DFT results

| Formula | Space group | Case | Method | Result |
|---|---|---|---|---|
| CaGa<sub>2</sub>P<sub>2</sub> | #166 | - | hybrid DFT (HSE06) | smallest vertical energy difference, up to 5 eV, between the electron band and the next band near the conduction band edge in HSE06 0.64 eV |
| Cd<sub>4</sub>Te<sub>3</sub>S | #160 | carriers: both | hybrid DFT (HSE06) | smallest vertical energy difference, up to 5 eV, between the electron band and the next band near the conduction band edge in HSE06 1.41 eV; minimum effective mass of holes over all directions at the HSE06 level 0.22 m_0; m<sub>h</sub>* in the heaviest direction (HSE06) 8.45 m_0; assured DOS mass m<sub>d</sub>* for holes from HSE06 0.47 m_0; HSE06 hole complexity factor 1.7; assured p-type complexity factor at the HSE06 level 1.7 |
| AlSi<sub>4</sub>C<sub>4</sub>N | #31 | - | hybrid DFT (HSE06) | smallest vertical energy difference, up to 5 eV, between the electron band and the next band near the conduction band edge in HSE06 0.00 eV |
| BaCd<sub>2</sub>As<sub>2</sub> | #139 | carriers: both | hybrid DFT (HSE06) | smallest vertical energy difference, up to 5 eV, between the electron band and the next band near the conduction band edge in HSE06 0.89 eV; minimum effective mass of holes over all directions at the HSE06 level 0.06 m_0; m<sub>h</sub>* in the heaviest direction (HSE06) 0.92 m_0; assured DOS mass m<sub>d</sub>* for holes from HSE06 0.32 m_0; HSE06 hole complexity factor 3.2; assured p-type complexity factor at the HSE06 level 3.2 |
| Sn<sub>6</sub>I<sub>5</sub>Cl<sub>7</sub> | #31 | carriers: electrons | hybrid DFT (HSE06) | smallest vertical energy difference, up to 5 eV, between the electron band and the next band near the conduction band edge in HSE06 0.00 eV; limited electron density-of-states effective mass (HSE06) 1.36 m_0 |
| Ba<sub>2</sub>SiP<sub>4</sub> | #122 | - | hybrid DFT (HSE06) | smallest vertical energy difference, up to 5 eV, between the electron band and the next band near the conduction band edge in HSE06 0.40 eV; limited electron density-of-states effective mass (HSE06) 1.47 m_0 |
| Sr<sub>4</sub>Sb<sub>2</sub>Se | #9 | carriers: both | hybrid DFT (HSE06) | smallest vertical energy difference, up to 5 eV, between the electron band and the next band near the conduction band edge in HSE06 0.13 eV; minimum effective mass of holes over all directions at the HSE06 level 0.28 m_0; m<sub>h</sub>* in the heaviest direction (HSE06) 0.80 m_0; assured DOS mass m<sub>d</sub>* for holes from HSE06 0.41 m_0; HSE06 hole complexity factor 0.9; assured p-type complexity factor at the HSE06 level 0.9 |
| β-As<sub>2</sub>Te<sub>3</sub> | #166 | - | hybrid DFT (HSE06) | smallest vertical energy difference, up to 5 eV, between the electron band and the next band near the conduction band edge in HSE06 0.39 eV |
| Ca<sub>2</sub>HfSnN<sub>4</sub> | #12 | - | hybrid DFT (HSE06) | smallest vertical energy difference, up to 5 eV, between the electron band and the next band near the conduction band edge in HSE06 0.68 eV; limited electron density-of-states effective mass (HSE06) 0.58 m_0 |
| CuSiPS | R3m | - | hybrid DFT (HSE06) | smallest vertical energy difference, up to 5 eV, between the electron band and the next band near the conduction band edge in HSE06 0.78 eV; limited electron density-of-states effective mass (HSE06) 1.40 m_0 |
| CuZnGePN<sub>4</sub> | #82 | - | hybrid DFT (HSE06) | smallest vertical energy difference, up to 5 eV, between the electron band and the next band near the conduction band edge in HSE06 0.56 eV |
| MgGa<sub>2</sub>O<sub>4</sub> | #74 | - | hybrid DFT (HSE06) | smallest vertical energy difference, up to 5 eV, between the electron band and the next band near the conduction band edge in HSE06 3.06 eV |